compound & symmetry & theory & elongation of the Wulff polyhedron & flatness of the crystal's equilibrium form & proportion of the equilibrium particle surface occupied by the dominant facet type [%] & average surface energy of the equilibrium crystal shape [J/m^2] & energy of formation of a 5 nm nanocrystal [eV per atom] & sphericity of the Wulff shape \\
\hline
Ir$_{8}$Fe & I4/mmm & r2SCAN meta-GGA & 1 & 1.01 & 62 & 2.592 & 0.268 & 0.93 \\